{"compound": "H in place of one Si atom in the top plane of the Si-terminated tetragonal MoSi2(112) surface", "system": "H sits at the side of the vacancy, whose formation is included", "method": "r2SCAN+rVV10 on rescaled rev-vdW-DF2 geometries", "remark": "the same calculation in rev-vdW-DF2 missed its lab check on pure metals", "substitution energy (H taken from gaseous ½ H2, Si returned to solid Si) [eV]": 0.48, "segregation energy (from the like site 4.4 Å deep, negative if this site is favored) [eV]": -1.95}
{"compound": "tantalum in place of an iridium atom in amorphous Ir₄₅Ta₅₅", "system": "mean over sites", "method": "RPBE on r2SCAN geometries", "remark": "not checked against measurements; a learned potential made the glass; only 2 sites gave a value", "substitution energy (against bulk Ta and bulk Ir) [eV]": 0.90}
{"compound": "Si/Ti-terminated C54-TiSi₂(131) surface with one top-plane Ti atom replaced by Zn", "system": "axes a < b < c", "method": "BEEF-vdW on rescaled rev-vdW-DF2 geometries", "remark": "the same calculation in rev-vdW-DF2 missed its lab check on pure metals", "substitution energy (Zn taken from solid Zn, Ti returned to solid Ti) [eV]": 1.07, "segregation energy (from the like site 4.6 Å deep, negative if this site is favored) [eV]": -2.08}
{"compound": "F_Ni in FM Ni(100) (site depth 5.2 Å)", "method": "BEEF-vdW on rescaled rev-vdW-DF2 geometries", "remark": "the same calculation in rev-vdW-DF2 missed its lab check on pure metals", "substitution energy (F taken from gaseous HF minus ½ H2, Ni returned to ferromagnetic solid Ni) [eV]": 2.87}
{"compound": "TiN(100) with one N at 4.3 Å depth replaced by In", "method": "rev-vdW-DF2", "remark": "this method missed its lab check on pure metals; run without spin, though it may be magnetic", "substitution energy (In taken from gaseous InH3 minus 3/2 H2, N returned to gaseous NH3 minus 3/2 H2) [eV]": 8.56}
{"compound": "gold in place of an titanium atom in amorphous TiB₂", "system": "mean over sites", "method": "PBEsol on r2SCAN geometries", "remark": "not checked against measurements; a learned potential made the glass", "substitution energy (against bulk Au and bulk Ti) [eV]": 3.05}
{"compound": "Ir-doped Ru(101̄0) (one substitutional dopant, site 0.7 Å below the surface)", "method": "BEEF-vdW on rescaled rev-vdW-DF2 geometries", "remark": "the same calculation in rev-vdW-DF2 missed its lab check on pure metals", "substitution energy (Ir taken from solid Ir, Ru returned to solid Ru) [eV]": -0.29, "segregation energy (from the like site 4.6 Å deep, negative if this site is favored) [eV]": -0.06}
{"compound": "In_Si in TiSi(210) (top surface layer, Si/Ti-terminated)", "system": "axes b < c < a", "method": "r2SCAN+rVV10 on rescaled rev-vdW-DF2 geometries", "remark": "the same calculation in rev-vdW-DF2 missed its lab check on pure metals", "substitution energy (In taken from gaseous InH3 minus 3/2 H2, Si returned to solid Si) [eV]": -0.99, "segregation energy (from the like site 5.0 Å deep, negative if this site is favored) [eV]": -1.24}